At the BSE on r2SCAN level, Cu2GaBS4 in I-4 shows a X-ray linear dichroism (XLD) at the sulfur K edge of 0.10 Mb and an energy of the first S K-edge peak below the conduction band minimum (BSE) of 0.6 eV.
According to r2SCAN, at 300 K with vibrations, orthorhombic MgGeN2 has an equilibrium volume at 300 K (r2SCAN + phonons) of 11.85 Å^3/atom.
At the Boltzmann equation in r2SCAN level, Na2ZnRhO4 in P2/m shows a fractional contribution of intermode tunnelling to κph at T = 300 K from the phonon Boltzmann equation in r2SCAN of 4.90 % and a mode-averaged phonon linewidth normalized by frequency at 300 K with the r2SCAN meta-GGA of 2.6 %.
At the DFT (r2SCAN) level, a (10-11)-oriented Nd3N2 surface in P-3m1 shows a surface energy γ of 0.97 J/m^2.
At the Boltzmann equation in r2SCAN+U level, Sr3Fe2O5 in Immm (remark: without scattering by spins) shows a ratio of maximum to minimum directional lattice thermal conductivity at 600 K from the Boltzmann transport equation with r2SCAN+U of 1.56, a smallest principal value of the lattice thermal conductivity tensor at 600 K from the Boltzmann transport equation with r²SCAN+U of 2.26 W/(m·K) and a mean phonon thermal conductivity κph at 600 K calculated using r2SCAN with a Hubbard U correction of 2.88 W/(m·K).
At the DFT (r2SCAN) level, the (102) surface of Pd5AlSb in Pnma shows a surface energy γ of 1.38 J/m^2.
At the hybrid DFT (HSE06) level, Li2PbGeO4 in I-42m shows a formation energy per atom of -1.75 eV atom⁻¹.
At the r2SCAN+U, with HSE06's ε∞ level, Li4V7O12 in C2/m shows a maximum zone-center phonon frequency with LO-TO splitting of 720 1/cm and a refractive index for light polarised along the slowest principal axis of 2.37.
At the r2SCAN+rVV10 level, Bi3ScO6 in R-3 shows a density ρ of 8.09 g/cc, a ΔE vs. competing phases of 65 meV atom⁻¹ and a cohesion energy of 4.82 eV atom⁻¹.
At the hybrid DFT (HSE06) level, Sr3MoN4 in Pbca shows a formation energy per atom of -0.93 eV atom⁻¹.
According to DFT (r2SCAN), a (100)-oriented rock salt YAs surface in Fm-3m has a workfunction of 3.93 eV.
According to the Bethe-Salpeter equation for an X-ray absorption spectrum (on r2SCAN's bands), InPO4·H2O in P-1 (remark: at one of O's 5 sites) has a BSE absorption cross-section at the first O K-edge peak of 2.58 Mb.
At the DFT (r2SCAN) level, Sn5W8O22 in P63/m shows a phonon mean free path at 50% cumulative lattice thermal conductivity at 300 K (BTE, r2SCAN) of 78.3 nm, an isotopically pure average lattice thermal conductivity at 300 K (r2SCAN, BTE) of 3.75 W/(m·K) and a τ_4ph⁻¹/τ_tot⁻¹ for heat-carrying modes (r2SCAN-BTE, T = 300 K) of 10.7 %.
At the r2SCAN+rVV10 level, BaSn2S3 in P21/m shows a lattice contribution to the thermal conductivity at 300 K, maximized over direction (Boltzmann equation, r2SCAN functional) of 0.99 W/(m·K).
According to DFT (r2SCAN), Cu2GeS3 in Imm2 has a mean atomic volume of 18.3 Å^3/atom.
At the AMSET without the carriers' screening of phonons (r2SCAN's bands fitted to HSE06's, with spin-orbit coupling) level, wolframite-type MgWO4 shows a relative contribution of polar optical phonons to hole scattering in the pure crystal at 900 K of 97 %, an AMSET p-type PF_best/PF_worst at 900 K and the optimal doping for the best axis of 2.1, a doping-optimised p-type AMSET power factor along the most favourable axis at 900 K of 3.7 μW/(cm K²), a σ (p = 10¹⁹ cm⁻³, 900 K, AMSET) of 0.00 S/cm and a hole mobility at p = 10¹⁹ cm⁻³ and 900 K (AMSET) of 0.0 cm²/(V s).
According to DFT (r2SCAN), ScTi4N5 in Immm has a r2SCAN resistivity of a square wire of width 8 nm at 300 K, including any spin-orbit correction of 26.3 μΩ cm, a Drude momentum relaxation time of electrons at 300 K in r2SCAN, with any spin-orbit coupling correction included of 5.5 fs, a r2SCAN Ziman electron-phonon resistivity at 77 K, SOC-corrected where applicable of 1.96 μΩ cm, an ωp (r2SCAN + SOC correction, if any) of 6.08 eV, a relative temperature coefficient of the electron-phonon resistivity, d(ln ρ)/dT, at 300 K of 0.434 % per K and a r2SCAN electrical resistivity anisotropy ratio (max/min, including any SOC correction) of 1.34.
At the DFT (r2SCAN) level, CuCoMn4S8 in F-43m shows a phonon mean free path at 50% cumulative lattice thermal conductivity at 300 K (BTE, r2SCAN) of 91.6 nm and a τ_4ph⁻¹/τ_tot⁻¹ for heat-carrying modes (r2SCAN-BTE, T = 300 K) of 5.0 %.
According to DFT (r2SCAN), Ca5Mo2N7 in P-1 (remark: without LO-TO splitting) has a highest phonon wavenumber at q = 0 (without LO–TO splitting) of 899 1/cm.
According to DFT (r2SCAN), Tm6RuO12 in R-3 (remark: 4f moments left out; the magnetic order is undecided) has a largest local moment of 1.11 μ_B, a μ_0M_s of 0.10 T, a magnitude of the spin polarization at the Fermi level of 100 % and a lowest energy among non-FM spin configurations, referenced to FM of 0.0 meV per magnetic atom.
According to DFT (r2SCAN), HfMnGe in P-62m has a mean imaginary relative permittivity ε″ due to interband transitions in the 800–2500 nm range of 27.1, a volume-normalized absorption cross-section of a small spherical particle in water, averaged over λ = 700–1350 nm of 4.7 μm² per μm³ and a volume-normalized absorption cross-section of a small spherical particle in water, averaged over λ = 400–700 nm of 14.3 μm² per μm³.
At the DFT (r2SCAN) level, MgNiGe in Pnma shows a second-largest principal plasma energy ħω_p as a fraction of the largest of 0.81, a flat-surface solar absorptance of 39 %, a luminous transmittance in daylight (10 nm film) of 35 %, a −Re(ε)/Im(ε) at a wavelength of 633 nm of 0.41, an optical reflectivity at a wavelength of 633 nm of 59 % and a variation of reflectance R with polarisation at 633 nm of 11 points.
At the r2SCAN+rVV10 level, the (100) surface of Sb4O5I2 in P21/c shows a surface energy γ of 0.24 J/m^2.
At the DFT (r2SCAN) level, a (210)-oriented CsCl-type LiHg surface in Pm-3m shows a workfunction of 3.48 eV.